[harmonic transition-state theory on r2SCAN+rVV10//rev-vdW-DF2] loss of one O atom from adsorbed CHCO to the Pt(111) surface, leaving CHC* and O* (remark: the same calculation in rev-vdW-DF2 missed its lab check on barriers): base-10 logarithm of the forward reaction rate constant in s⁻¹ at 200 °C = -15.9, base-10 logarithm of the forward reaction rate constant in s⁻¹ at 300 °C = -10.9, base-10 logarithm of the forward reaction rate constant in s⁻¹ at 400 °C = -7.4, lg(k_rev/s⁻¹) at 300 °C, site-normalised, unit coverages = 0.3
[DD-r2SCAN] CuAu-I ordered In0.5Ga0.5As, vacancy–vacancy defect pair (VAs–VIn), ordered phase of the alloy, minimum-energy defect configuration at each q (remark: not checked against measurements): relaxation volume in charge state +1 with the Fermi level at the valence band maximum = -5.0 Å3, V_rel (q = +1, E_F = CBM) = 10.9 Å3, rate of change of the formation energy with equibiaxial tensile strain in (001), charge +1, Fermi level at the top of the valence band = 51 meV/%, minimum strain derivative of the defect formation energy over orientations, uniaxial tension along [100] of the tetragonal cell, charge state +1, Fermi level at the VBM = 23 meV/%, max. dE_f/dε over orientations (uniaxial stress ∥ [100], tetragonal cell, tensile ε > 0, q = +1, E_F = E_VBM) = 27 meV/%